DFT results

- ThB2C [R-3m]: r2SCAN principal EFG component Vzz at the B site -0.98 ×10²¹ V/m², B-site field-gradient asymmetry parameter 0.93, B quadrupolar coupling constant CQ (absolute value) 0.962 MHz, highest zero-field quadrupole resonance frequency of the B nuclei 0.546 MHz, principal EFG component Vzz at the C site 3.21 ×10²¹ V/m², C-site field-gradient asymmetry parameter 0.36
- Ag5SF5 [C2/m]: r2SCAN principal EFG component Vzz at the S site -7.65 ×10²¹ V/m², S-site field-gradient asymmetry parameter 0.64, S quadrupolar coupling constant CQ (absolute value) 12.8 MHz, highest zero-field quadrupole resonance frequency of the S nuclei 6.83 MHz
- Sn2MgTl2S6 [C2/m]: r2SCAN+rVV10 principal EFG component Vzz at the Tl site -10.4 ×10²¹ V/m², Tl-site field-gradient asymmetry parameter 0.02, principal EFG component Vzz at the Mg site 0.21 ×10²¹ V/m², Mg-site field-gradient asymmetry parameter 0.79, Mg quadrupolar coupling constant CQ (absolute value) 1.03 MHz, highest zero-field quadrupole resonance frequency of the Mg nuclei 0.283 MHz
- TiZnCu2S4 [I-42m]: r2SCAN principal EFG component Vzz at the S site 2.38 ×10²¹ V/m², S-site field-gradient asymmetry parameter 0.72, S quadrupolar coupling constant CQ (absolute value) 3.99 MHz, highest zero-field quadrupole resonance frequency of the S nuclei 2.16 MHz
- Cu3Ag [P4/mmm]: r2SCAN principal EFG component Vzz at the Ag site 0.45 ×10²¹ V/m², Ag-site field-gradient asymmetry parameter 0.00
- NbSn6OF15 [Cc]: r2SCAN principal EFG component Vzz at the Nb site -5.79 ×10²¹ V/m², Nb-site field-gradient asymmetry parameter 0.18, Nb quadrupolar coupling constant CQ (absolute value) 44.8 MHz, highest zero-field quadrupole resonance frequency of the Nb nuclei 7.44 MHz, principal EFG component Vzz at the O site -2.76 ×10²¹ V/m², O-site field-gradient asymmetry parameter 0.84
- AuYSrSe3 [Cmcm]: r2SCAN+rVV10 principal EFG component Vzz at the Sr site -1.77 ×10²¹ V/m², Sr-site field-gradient asymmetry parameter 0.86, Sr quadrupolar coupling constant CQ (absolute value) 13.1 MHz, highest zero-field quadrupole resonance frequency of the Sr nuclei 2.04 MHz, principal EFG component Vzz at the Y site 2.70 ×10²¹ V/m², Y-site field-gradient asymmetry parameter 0.40
- ZnRh4HfSc2 [R-3m]: r2SCAN principal EFG component Vzz at the Sc site 0.46 ×10²¹ V/m², Sc-site field-gradient asymmetry parameter 0.00, Sc quadrupolar coupling constant CQ (absolute value) 2.45 MHz, highest zero-field quadrupole resonance frequency of the Sc nuclei 0.525 MHz, principal EFG component Vzz at the Hf site 1.08 ×10²¹ V/m², Hf-site field-gradient asymmetry parameter 0.00
- CrScSr3O6 [R-3c]: r2SCAN+U principal EFG component Vzz at the Sr site 5.28 ×10²¹ V/m², Sr-site field-gradient asymmetry parameter 0.20, Sr quadrupolar coupling constant CQ (absolute value) 38.9 MHz, highest zero-field quadrupole resonance frequency of the Sr nuclei 6.47 MHz, principal EFG component Vzz at the Sc site -6.16 ×10²¹ V/m², Sc-site field-gradient asymmetry parameter 0.00
- Mg2YCa2 [Cmmm]: r2SCAN principal EFG component Vzz at the Mg site 0.24 ×10²¹ V/m², Mg-site field-gradient asymmetry parameter 0.32, Mg quadrupolar coupling constant CQ (absolute value) 1.16 MHz, highest zero-field quadrupole resonance frequency of the Mg nuclei 0.341 MHz
- Be2MgPuH8 [P-3]: r2SCAN principal EFG component Vzz at the Mg site -1.35 ×10²¹ V/m², Mg-site field-gradient asymmetry parameter 0.10, Mg quadrupolar coupling constant CQ (absolute value) 6.48 MHz, highest zero-field quadrupole resonance frequency of the Mg nuclei 1.94 MHz, principal EFG component Vzz at the Be site 0.07 ×10²¹ V/m², Be-site field-gradient asymmetry parameter 0.42
- Pd7LaO12 [Im-3]: r2SCAN principal EFG component Vzz at the La site 0.00 ×10²¹ V/m², principal EFG component Vzz at the O site -14.4 ×10²¹ V/m², O-site field-gradient asymmetry parameter 0.68, O quadrupolar coupling constant CQ (absolute value) 8.89 MHz, highest zero-field quadrupole resonance frequency of the O nuclei 2.48 MHz
- C24H42As2Cl2Pd [P-1]: r2SCAN+rVV10 principal EFG component Vzz at the As site -13.8 ×10²¹ V/m², As-site field-gradient asymmetry parameter 0.13, As quadrupolar coupling constant CQ (absolute value) 104 MHz, highest zero-field quadrupole resonance frequency of the As nuclei 52.1 MHz, principal EFG component Vzz at the Cl site 19.0 ×10²¹ V/m², Cl-site field-gradient asymmetry parameter 0.11
- InRh5Y2B2 [P4/mbm]: r2SCAN principal EFG component Vzz at the B site -0.42 ×10²¹ V/m², B-site field-gradient asymmetry parameter 0.81, B quadrupolar coupling constant CQ (absolute value) 0.416 MHz, highest zero-field quadrupole resonance frequency of the B nuclei 0.230 MHz
- C10H14Cl2N4O7P2 [C2/c]: r2SCAN+rVV10 principal EFG component Vzz at the P site -4.69 ×10²¹ V/m², P-site field-gradient asymmetry parameter 0.98, principal EFG component Vzz at the Cl site 37.2 ×10²¹ V/m², Cl-site field-gradient asymmetry parameter 0.10, Cl quadrupolar coupling constant CQ (absolute value) 73.5 MHz, highest zero-field quadrupole resonance frequency of the Cl nuclei 36.8 MHz
- PtBrCl3 [Cc]: r2SCAN+rVV10 principal EFG component Vzz at the Br site 79.6 ×10²¹ V/m², Br-site field-gradient asymmetry parameter 0.07, Br quadrupolar coupling constant CQ (absolute value) 595 MHz, highest zero-field quadrupole resonance frequency of the Br nuclei 297 MHz